First-principles data

BN [F-43m] | DFT (LDA) | energy of formation -1.57 eV/atom; vs observed: formation enthalpy = -266.8 kJ/mol, or -1.383 eV/atom (cubic (c-BN), 298 K, fluorine combustion calorimetry)